Computed values

Formula & Space group & Case & Theory & Remark & Surface formation energy [J/m^2] & expt. \\
\hline
Rb2LiIrH6 & P-3m1 & (11-20) surface, 5.9 Å film & PBEsol & - & 0.3 & - \\
Co5Al & P-62m & (10-10) surface, 11.2 Å film & HSE06 & doubtful: it includes the strain energy of another functional's geometry & 1.2 & - \\
cubic USi$_3$ & No. 221 & (311) facet, 12.0 Å thick layer & PET-MAD-S 1.6 (machine-learned potential) & - & 1.8 & - \\
rhombohedral BaIrGa$_2$ & No. 166 & (11$\bar{2}$0) facet, 4.3 Å thick layer & HSE12 & doubtful: it includes the strain energy of another functional's geometry & 0.8 & - \\
hexagonal NbAuAl & No. 194 & (11$\bar{2}$0) facet, 6.6 Å thick layer & PBEsol & - & 1.8 & - \\
orthorhombic BiSb$_3$Te$_6$ & No. 44 & (100) facet, 6.5 Å thick layer & HSE06 & doubtful: it includes the strain energy of another functional's geometry & 0.2 & - \\
K2NaI3 & Immm & (100) surface, 9.5 Å film & PBEsol+D3(BJ) & doubtful: it includes the strain energy of another functional's geometry & 0.3 & - \\
orthorhombic WPd$_3$ & No. 59 & (100) facet, 4.5 Å thick layer & rev-vdW-DF2 & doubtful: it includes the strain energy of another functional's geometry & 2.1 & - \\
zinc-blende AlAs & - & (110) facet, 10.0 Å thick layer & r²SCAN & - & 0.9 & - \\
A15 Fe & No. 223 & (001) facet, 5.0 Å thick layer & EAM (force field) & - & 2.2 & Fe (phase not stated): mean surface energy 2.08 J/m² (at melting point) \\
CdGaSbSe & R3m & (11-20) surface, 19.4 Å film & HSE06 & - & 0.4 & - \\
Ba4SSe3 & R-3m & (11-20) surface, 11.5 Å film & r²SCAN & - & 0.7 & - \\
tetragonal Ta$_3$Ni$_4$ & No. 139 & (100) facet, 7.8 Å thick layer & r2SCAN+rVV10 & doubtful: it includes the strain energy of another functional's geometry & 3.4 & - \\
Cd2Zn3Se5 & R3m & (11-20) surface, 6.1 Å film & SOGGA & doubtful: it includes the strain energy of another functional's geometry & 0.4 & - \\
hexagonal Ni$_2$Sn & No. 194 & (10$\bar{1}$0) facet, 11.0 Å thick layer & HSE06 & doubtful: it includes the strain energy of another functional's geometry & 1.8 & - \\
orthorhombic CaMgNi$_2$In$_4$ & No. 38 & (010) facet, 6.3 Å thick layer & PET-OMat-S (machine-learned potential) & - & 0.8 & - \\